Simulation summary

Q: What does r2SCAN meta-GGA give for Ga2Ni4ErLa (P-6m2)?
A: The net magnetization is 0.37 Bohr magnetons per atom.